First-principles data

| Formula | Space group | Method | Unscreened free-electron (Drude) plasma energy [eV] | Lowest of the three principal unscreened plasma energies [eV] | Lowest-energy plasmon [eV] | Opaque-surface solar absorptance α_sol [%] | Daylight transmittance of a 10 nm film [%] | Hyperbolic bandwidth [eV] |
|---|---|---|---|---|---|---|---|---|
| Sn6PSe3S2 | C2/m | r2SCAN+rVV10 | 3.84 | 3.62 | 16.02 | 44 | 10 | 0.00 |